Simulation summary

Task: estimate the r²SCAN+rVV10 result for Si4B2O11 [C2/m].
Answer: exfoliation energy (E_exf) 6.5 meV/Å²